Computed values

According to an optimally tuned hybrid, monoclinic FHKO<sub>3</sub>P in P2<sub>1</sub>/c has a calculated energy band gap of 9.81 eV.